Computed values

formula  symmetry  method  distance to the next valence band [eV]
La₄O₄Se₂S  Amm2, #38  r²SCAN  0.04
CsNCl  P2₁/c, #14  r2SCAN+rVV10  0.00
MnC₅O₅I  Cmcm, #63  r2SCAN+U+rVV10  0.00
Tb₃Si₂S₈I  C2/c, #15  r²SCAN  0.02
Cs₂NaAsS₄  C2/m, #12  r2SCAN+rVV10  0.05
Ag₃BrCl₂  Cc, #9  r2SCAN+rVV10  0.00
CsCu₂NbTe₄  Pna2₁, #33  r2SCAN+rVV10  0.00
Li₂CaSnS₄  I4̄2m, #121  r²SCAN  0.42
HgCN₂  P2₁/c, #14  r2SCAN+rVV10  0.00
Cs2Mo3O9(SeO3)  P63  r²SCAN  0.00
Sr₃B₆O₁₁F₂  P2₁, #4  r²SCAN  0.00
C14H9ClF2O2S  P-1  r2SCAN+rVV10  0.07
Rb2PbSn2S4  C2/m  r2SCAN+rVV10  0.95
Sr₂ZrF₈  C2/m, #12  r²SCAN  0.00
FeSi2  Cmce  r²SCAN  0.21
RbTlMgBr₆  P312, #149  r2SCAN+rVV10  0.00